[r²SCAN] Ti₂SiGe, (010)-oriented slab, around 7 Å in thickness, indices relative to the ordered structure's axes, outermost Ge exchanged for Pd: calculated band gap = 0.0 eV